Simulation summary

Task: estimate the r2SCAN result for Ti substituting for Al at the Σ5 (210)[001] symmetric tilt grain boundary in L12 Al3Sc (solute coverage 0.89 atoms/nm²) (remark: the functionals differ on the solute's moment).
Answer: magnetic moment of the Ti solute 1.16 μB